Calculated properties

r2SCAN + spin-orbit coupling run on chlorargyrite (AgCl) finished: valence spin splitting = 0.00 meV, valence spin splitting coefficient α = 0.00 eV Å, conduction spin splitting = 0.00 meV, conduction spin splitting coefficient α = 0.00 eV Å
r2SCAN+rVV10 run on La4PtPTe2 [P2/m] finished: states at the Fermi level per eV per atom of its element (La 5d) = 1.10, states at the Fermi level per eV per atom of its element (La 4f) = 0.091, states at the Fermi level per eV per atom of its element (Pt 5d) = 0.14, states at the Fermi level per eV per atom of its element (P 3p) = 0.091, states at the Fermi level per eV per atom of its element (Te 5s) = 0.013, states at the Fermi level per eV per atom of its element (Te 5p) = 0.087
r²SCAN run on YCo3Ga2 [P6/mmm] finished: states at the Fermi level = 0.56 per eV per atom
r2SCAN+rVV10 run on CrTeSe [P3m1] finished: mean interband ε2 from 800 to 2500 nm = 12
r²SCAN run on Ca3Ru2Ga9 [Immm] finished: mean Bader charge (Ca) = 1.34 e, mean Bader charge (Ru) = -0.78 e, mean Bader charge (Ga) = -0.27 e
r²SCAN run on Mo5Ge3 [I4/mcm] finished: unscreened plasma energy of free electrons = 3.17 eV, least unscreened plasma energy over polarisations = 3.02 eV, lowest plasmon = 22.44 eV, sunlight absorbed by an opaque piece = 38 %, daylight through a 10 nm film = 16 %, width of hyperbolic range = 0.00 eV
r²SCAN run on Ca3AuZn8 [R3m] finished: formation energy = -0.27 eV per atom
r2SCAN+rVV10 run on Na3AsBr6 [P21/c] finished: nearest neighbours (As–Br) = 2.64 Å, nearest neighbours (Na–Br) = 2.86 Å
r2SCAN+U run on CaFeV(P2O7)2 [P1] finished: formation energy = -2.51 eV per atom
r²SCAN run on LaMg2Zn2In2 [R-3m] finished: mean interband ε2 from 800 to 2500 nm = 24
r²SCAN run on ScHfPd4 [C2/m] finished: absorption of a small sphere in water (400 to 700 nm) = 15 μm²/μm³, absorption of a small sphere in water (700 to 1350 nm) = 8.9 μm²/μm³
r²SCAN run on Lu3IrO7 [P21/m] finished: sizes of spin moments (with spin-orbit coupling, Ir) = 0.72 μB
r²SCAN run on PdAu3Ga3 [C2/m] finished: permittivity at 633 nm (ε1) = -11, permittivity at 633 nm (ε2) = 24
r²SCAN run on Co4AgGa5 [P4/mmm] finished: volume = 12.7 Å³ per atom
r²SCAN run on Cu4Au [Immm] finished: mean Bader charge (Cu) = 0.11 e, mean Bader charge (Au) = -0.43 e
r²SCAN run on LaVN2 [C2] finished: mean Bader charge (La) = 1.77 e, mean Bader charge (V) = 1.53 e, mean Bader charge (N) = -1.65 e
r²SCAN run on Ni4GaGe [Pmc21] finished: plasma frequency = 2.92 eV, rms Fermi velocity = 3.18 ×10⁵ m/s, resistivity times mean free path = 19.7 ×10⁻¹⁶ Ω m², lowest plasma frequency = 2.40 eV, highest plasma frequency = 3.66 eV, resistivity times mean free path along best axis = 12.9 ×10⁻¹⁶ Ω m²
r²SCAN run on monoclinic K1.5Na0.5CrO4 finished: electrons per atom (filled shells, K 3p) = 6.0, band centre from the valence band top (filled shells, K 3p) = -11.00 eV, electrons per atom (filled shells, Cr 3d) = 3.9, band centre from the valence band top (filled shells, Cr 3d) = -3.29 eV, electrons per atom (filled shells, O 2p) = 4.8, band centre from the valence band top (filled shells, O 2p) = -1.67 eV
r2SCAN+rVV10 run on Ba2CuAuAs2 [P-6m2] finished: formation energy = -0.98 eV per atom
r²SCAN run on DyRhSn [P-62m] finished: resistivity times mean free path along worst axis = 29.0 ×10⁻¹⁶ Ω m²
r²SCAN run on TlZrS2F [P21/m] finished: mean Bader basin volume (Tl) = 29.8 Å³, mean Bader basin volume (Zr) = 12.0 Å³, mean Bader basin volume (S) = 29.8 Å³, mean Bader basin volume (F) = 16.8 Å³
r2SCAN+rVV10 run on C16H18CdN12O2S2 [P-1] finished: electrons per atom (filled shells, N 2p) = 3.5, band centre from the valence band top (filled shells, N 2p) = -4.69 eV, electrons per atom (filled shells, H 1s) = 0.6, band centre from the valence band top (filled shells, H 1s) = -7.14 eV, electrons per atom (filled shells, S 3p) = 4.3, band centre from the valence band top (filled shells, S 3p) = -2.19 eV
r²SCAN run on Sr2Ir3AgSn4 [P-4m2] finished: electrons per atom (filled shells, Ir 5d) = 8.3, band centre from the Fermi level (filled shells, Ir 5d) = -2.38 eV, electrons per atom (filled shells, Ag 4d) = 9.8, band centre from the Fermi level (filled shells, Ag 4d) = -5.56 eV, electrons per atom (filled shells, Sn 5s) = 1.5, band centre from the Fermi level (filled shells, Sn 5s) = -7.86 eV
r²SCAN run on SrMgZnIn2 [I4mm] finished: quadrupole coupling size (Mg) = 5.05 MHz, highest NQR line (Mg) = 1.52 MHz, field gradient Vzz (Zn) = -1.07 ×10²¹ V/m², field gradient's asymmetry (Zn) = 0.00, quadrupole coupling size (Zn) = 3.15 MHz, highest NQR line (Zn) = 0.944 MHz
r2SCAN+rVV10 run on KCdGeBr5 [C2/c] finished: hole mass (at 2° from c) = 0.34 m_e, hole mass (along b) = 6.0 m_e, hole mass (at 2° from the normal to the bc plane) = 14 m_e
r²SCAN run on Zr2Ir9Zn [P4/mmm] finished: magnetic moment = 0.00 μB per atom
r²SCAN run on Sr2Mg [I4/mmm] finished: bulk modulus = 16 GPa
r2SCAN+rVV10 shifted to the HSE06 gap run on Rb2SrNpS4 [P2/m] finished: refractive index at 589 nm (at 38° from c) = 2.04, refractive index at 589 nm (at 20° from a) = 2.23, refractive index at 589 nm (along b) = 2.23
r2SCAN+U run on K4CuV5O15Cl [P4] finished: mean Bader basin volume (K) = 20.6 Å³, mean Bader basin volume (Cu) = 9.5 Å³, mean Bader basin volume (V) = 7.7 Å³, mean Bader basin volume (O) = 17.8 Å³, mean Bader basin volume (Cl) = 29.7 Å³
HSE run on Ta4MoOSe9 [R3m] finished: sizes of the largest moments within atomic spheres (Ta) = 0.37 μB
HSE run on LiNi2O4 [Imma] finished: calculated band gap = 1.81 eV
r²SCAN run on CaPt2SnSb [P21/m] finished: mean Bader basin volume (Ca) = 14.8 Å³, mean Bader basin volume (Pt) = 26.4 Å³, mean Bader basin volume (Sn) = 21.4 Å³, mean Bader basin volume (Sb) = 22.9 Å³